DFT results

Formula & Symmetry & Case & Functional & Remark & Result & experiment \\
\hline
Ag$_2$ScGe & P4/mmm & - & PBEsol & without LO-TO splitting & highest-frequency Γ mode without LO–TO splitting 232 cm^-1 & - \\
Mg$_3$Zn$_2$STe$_4$ & Cm & in the unit cell of Cd$_3$Zn$_2$STe$_4$ & PBEsol & without LO-TO splitting & highest-frequency Γ mode without LO–TO splitting 310 cm^-1 & - \\
Zr$_2$NbNi$_2$ & Immm & - & PET-OMat-S (machine-learned potential) & - & G$_H$ 25.12 GPa; VRH Young's modulus 70.95 GPa; Poisson's ratio (Hill) 0.412; polycrystalline longitudinal elastic wave velocity v$_l$ 4.742 km s⁻¹; polycrystalline transverse sound velocity 1.833 km s⁻¹; θ$_D$ from elastic constants 238.6 K & - \\
Nb$_5$VN$_3$ & Cm & - & PBEsol & - & electronic DOS in a window of about ±0.4 eV centered on the Fermi energy 0.483 states/eV per atom; G$_H$ 135.9 GPa; VRH Young's modulus 350.1 GPa; highest Γ-point phonon frequency of the simulation cell 631.8 cm^-1; enthalpy of mixing ΔH$_{mix}$ from the P$\bar{3}$1m end members Nb$_2$N and V$_2$N 33.45 meV atom⁻¹; Poisson's ratio (Hill) 0.288 & - \\
HgSbO2I & P21/m & - & r²SCAN+rVV10 & - & mean atomic volume 23 Å3/atom & - \\
ZrSe$_3$ & P2$_1$/m & uniaxially strained by +2% along [010], zero transverse strain & GFN1-xTB (tight binding) & without LO-TO splitting & highest-frequency Γ mode without LO–TO splitting 243 cm^-1 & unstrained ZrSe3 (P21/m): highest zone-centre phonon = 302 cm⁻¹ (298 K, Ag mode, Raman) \\
Mg$_2$ZnSeTe$_2$ & I$\bar{4}$m2 & - & HISS & - & m$_e$* 0.19 m0 & - \\
MgSeO4 & Pmn21 & - & PET-OMAD-S (machine-learned potential) & - & θ$_D$ from elastic constants 458.6 K & - \\
SrAgPO$_4$ & I$\bar{4}$ & - & HSE06 & - & computed energy band gap 3.9 eV & - \\
CaPbF$_6$ & R$\bar{3}$ & - & r2SCAN & doubtful & orientationally averaged effective hole mass (harmonic average) 8.634 m0 & - \\
MgHf$_3$N$_4$ & Pm$\bar{3}$m & - & PBEsol & - & mean atomic volume 11 Å3/atom & - \\
Cu2HgGeS2Te2 & Fmm2 & +1.6% biaxial strain in the (010) plane, other dimensions held & PET-OMat-S (machine-learned potential) & without LO-TO splitting & highest-frequency Γ mode without LO–TO splitting 281 cm^-1 & - \\